{"compound": "TiSe2O6", "space_group": "P2_1/c", "method": "PBE0-1/3", "theoretical bandgap [eV]": 5.5}
{"compound": "CoSmSb2 (101) surface", "space_group": "P4/nmm", "system": "7.8-Å-thick slab", "method": "GGA-PBEsol", "near-Fermi-level density of states (DOS, window half-width ≈ 0.2 eV) [states/eV per atom]": 2.663, "near-EF spin polarization [%]": 85.95, "maximum local spin moment [Bohr magnetons]": 5.607}
{"compound": "TaTi3C", "space_group": "C2/m", "system": "neutral vacancy on the Ta sublattice, 30-atom supercell", "method": "MS1", "near-Fermi-level density of states (DOS, window half-width ≈ 0.4 eV) [states/eV per atom]": 0.941}
{"compound": "GeBi2Te4", "space_group": "R-3m", "system": "Cd substituting for Bi, 1 in 8", "method": "rVV10", "substitutional energy [eV]": 0.3}
{"compound": "Ni5CoFe2", "space_group": "Cmmm", "method": "mTASK", "magnetic moment per atom [μB/atom]": 1.5}
{"compound": "In2Hf4BN", "space_group": "P-3m1", "method": "r²SCAN", "near-Fermi-level density of states (DOS, window half-width ≈ 0.2 eV) [states/eV per atom]": 0.339}
{"compound": "NaN3", "space_group": "R-3m", "system": "(10-10) surface, 8.4 Å film", "method": "HSE", "valence band maximum below the vacuum level [eV]": 4.9}
{"compound": "YRhAl4Ge2", "space_group": "R-3m", "system": "(11-20) surface, 8.2 Å film", "method": "HSEsol", "near-Fermi-level density of states (DOS, window half-width ≈ 0.2 eV) [states/eV per atom]": 0.286}